Computed values

| crystal | symmetry | system | functional | IP [eV] | lab value |
|---|---|---|---|---|---|
| (010)-oriented M-yttrium tantalate surface | C2/c | d_slab = 16.6 Å | revTPSS | 7.10 | - |
| (11-20)-oriented wurtzite gallium phosphide surface | P6_3mc | d_slab = 9.6 Å | DFT (PBEsol) | 5.47 | GaP (F-43m): ionisation energy = 5.83 eV (photothreshold) |
| (110)-oriented magnesium oxide surface | Fm-3m | d_slab = 10.4 Å | PBE0@PBE | 6.37 | MgO (Fm-3m): ionisation energy = 9.1 eV (UPS) |
| Ge2N2O | Cmc21 | (010) surface, 11.6 Å film | DFT (PBE) | 6.61 | - |
| (001)-oriented B1 aluminum nitride surface | - | d_slab = 16.2 Å | PBE+D4 | 4.83 | AlN (P63mc): ionisation energy = 9.5 eV (air-exposed epitaxial film, unchanged after sputter and anneal, synchrotron ARUPS) |
| (010)-oriented Ag2Cl5Na3 surface | Immm | d_slab = 11.0 Å | PBE+D3(BJ) | 5.14 | - |
| (0001)-oriented GaInO3 surface | R-3 | d_slab = 4.7 Å | DFT (PBEsol) | 5.34 | - |
| GaAlNAs | P3m1 | (11-20) surface, 7.2 Å film | rSCAN | 5.30 | - |